DFT results

Task: estimate the B3LYP-D4/C-PCM result for the transition state in the aqueous oxidation of the Si-H bond of SiH3-H by H2O2 with HF (3 further explicit waters, etchant at 1 mol/L, its parts already together, one-step oxidation; at this point: Si-O forms, H-O forms, Si-H breaks, O-O breaks and 4 H transfers).
Answer: silicon–hydrogen separation along the bond to the leaving group 1.555 angstrom, imaginary frequency magnitude 654 cm⁻¹, length of the partially formed Si-O bond 1.870 angstrom and forming bond–leaving group bond angle 62 degrees

Q: What does ωB97X-D3(BJ) give for the homogeneous gas reaction SiHCl3 + SiHCl → SiH2ClSiCl3 (bond insertion)?
A: The d(Si–H) of the broken bond in the product is 3.15 angstrom, the residual Si···H Mayer bond order in the product after cleavage of that bond is 0.00, the Si-Si distance (new bond in the product) is 2.32 Å, the Si-Si Mayer bond order (new bond in the product) is 0.91, the r(Si–H) for the bond formed in the product is 1.48 angstrom and the BO_Mayer(Si–H) of the new bond in the product is 0.94.

Task: estimate the B3LYP-D4/C-PCM result for the third transition state in the aqueous cleavage of the Si-H bond of SiH(NH2)2-H (a cluster model of hydrogen-rich nitride or polysilazane) by HF2⁻ (3 further explicit waters, etchant at 1 mol/L, associative path; at this point: Si-H breaks).
Answer: silicon–hydrogen separation along the bond to the leaving group 2.694 angstrom and imaginary frequency magnitude 262 cm⁻¹

Q: What does ωB97X-D3(BJ) give for the gas-phase ligand exchange SiHCl3 + SiH4 → SiH2Cl2 + SiH3Cl?
A: The r_Si–H (new bond in product 1) is 1.47 angstrom, the Mayer bond order (MBO) of the newly formed Si–H bond in the first product is 0.94, the Hirshfeld charge of Si in the first product is 0.35 e, the Si-Cl distance (new bond, second product) is 2.05 angstrom, the Mayer bond order of the new Si-Cl bond in the second product is 1.13 and the Hirshfeld charge at the Si center of the second product is 0.34 e.

Task: estimate the B3LYP-D4/C-PCM result for the first transition state in the aqueous oxidation of the Si-H bond of SiH2(GeH3)-H (a cluster model of SiGe) by H2O2 with F⁻ (3 further explicit waters, etchant at 1 mol/L, its parts already together, multistep oxidation; at this point: Si-O forms and 2 H transfers).
Answer: silicon–hydrogen separation along the bond to the leaving group 1.527 angstrom, imaginary frequency magnitude 179 cm⁻¹, length of the partially formed Si-O bond 2.270 angstrom and forming bond–leaving group bond angle 179 degrees

Task: estimate the B3LYP-D4/C-PCM result for the intermediate in the aqueous cleavage of the Si-H bond of Si(SiH3)(OH)2-H (a cluster model of silicon) by water (helped by NH3) (3 further explicit waters, etchant at 1 mol/L, associative path; at this point: adduct).
Answer: silicon–hydrogen separation along the bond to the leaving group 1.497 angstrom

Q: What does B3LYP-D4/C-PCM give for the first transition state in the aqueous cleavage of the Si-H bond of SiH2(OH)-H by HF2⁻ (3 further explicit waters, etchant at 1 mol/L, associative path; at this point: Si-F forms)?
A: The silicon–hydrogen separation along the bond to the leaving group is 1.482 angstrom, the imaginary frequency magnitude is 31 cm⁻¹, the length of the partially formed Si-F bond is 2.235 angstrom and the forming bond–leaving group bond angle is 79 degrees.

Task: estimate the B3LYP-D4/C-PCM result for the second transition state in the aqueous oxidation of the Si-H bond of Si(SiH3)2F-H (a cluster model of silicon) by H2O2 with HCl (3 further explicit waters, etchant at 1 mol/L, its parts already together, multistep oxidation; at this point: H-O forms, Si-H breaks and O-O breaks).
Answer: silicon–hydrogen separation along the bond to the leaving group 1.553 angstrom and imaginary frequency magnitude 587 cm⁻¹

Q: What does ωB97X-D3(BJ) give for the product complex of the gas-phase ligand exchange SiH(CH3)2(N(CH3)2) + Al(CH3)3 → Si(CH3)3(N(CH3)2) + AlH(CH3)2 (spin singlet)?
A: The interatomic distance R(Si-H) for the bond cleaved during the reaction is 3.15 angstrom, the Si-H MBO (bond broken on reaction) is 0.03, the interatomic distance R(Al-C) for the bond cleaved during the reaction is 3.49 angstrom, the Al-C MBO (bond broken on reaction) is 0.00, the Si–C separation for the bond created by the reaction is 1.86 angstrom and the Mayer bond order for the silicon–carbon bond established in the course of the reaction is 1.19.